Simulation summary

With RPBE, we obtain for interfacial diffusion of Ru at the Cu(111)/β-Si3N4(0001) coincidence interface (near-coincidence 9:1 cell, rotated through 0°, Si3N4 layer under -0.3% and -0.3% in-plane strain) (remark: the same calculation in r2SCAN missed its lab check; an idealized interface) a relative stability of substitutional Ru (energy above the lowest-energy Ru state there) of 0.00 eV, an E(Ru_Cu + V_Cu pair) − E(most stable Ru state there) of 0.56 eV and a Ru interstitial(cy) energy relative to the Ru ground-state configuration there of 0.25 eV.
Calculations on Ru diffusion along the symmetrical [1-10] tilt boundary (Σ = 3, (111) boundary plane) in body-centred cubic Mo with RPBE (remark: the same calculation in r2SCAN missed its lab check) yield a relative stability of substitutional Ru (energy above the lowest-energy Ru state there) of 0.00 eV and a Ru interstitial(cy) energy relative to the Ru ground-state configuration there of 0.72 eV.